Computed values

formula	space group	system	method	remark	interstitial I–vacancy binding energy without zero-point correction (positive = attractive) [eV]	interstitial I–vacancy binding energy including zero-point energy (positive = attractive) [eV]
CuAl$_{2}$	I4/mcm	iodine trapped by the aluminum vacancy, I next to 4 Cu and 11 Al	r²SCAN	not checked against measurements; the small cell strains the interstitial, raising its energy	3.15	3.16